Simulation summary

amorphous SiO$_2$ surface with an OH density of 4.1 nm⁻², RuO4 adsorbed on a full inhibitor layer of trimethoxy(phenyl)silane (bound by SiPh(OMe)3 + H* → SiC8H11O2* + CH4O; 2.1 per nm²), slab cell with a surface area of 1.45 nm² by rev-vdW-DF2//r²SCAN+rVV10 (remark: not checked against measurements; one patch of a glass that a learned potential made; the slab has a lower form) => molecular adsorption energy (negative if bound) -0.41 eV